Simulation summary

| crystal | space group | system | measured | theory | remark | result |
|---|---|---|---|---|---|---|
| MgAl2CGe | P3m1 | at a pressure of 6 GPa | - | PET-OMat-S (machine-learned potential) | - | volume 14.7 Å³ per atom |
| Sc2Cr5C4 | Pbam | - | - | DFT-PBE | - | largest spin moment on one atom 0.000 μB |
| ZrTiO4 (zirconium titanate) | P-4m2 | - | ZrTiO4 (orthorhombic, Pbcn): density 5.15 g/cm³ (theoretical density from unit cell) | DFT-PBEsol | - | lattice constant a 3.483 Å; lattice constant c 5.146 Å; density 5.403 g/cm³; mean distance to the nearest neighbour 1.986 Å; shortest distance from O to its first shell of neighbours 1.957 Å; longest distance from O to its first shell of neighbours 2.015 Å |
| NiAl2 | I4/mmm | sheared by +6.75% between the [001] and [100] axes | - | PW91 | without LO-TO splitting | highest zone-center phonon 447 cm⁻¹ |